First-principles data

Calculations on SnTiLi4N4 (C2/m, #12) with GGA-PBEsol (remark: doubtful: the cell and its end members may not have kept one structure) yield an energy of mixing from Li2TiN2 and Li2SnN2 in the P-3m1 structure of 64.41 meV/atom.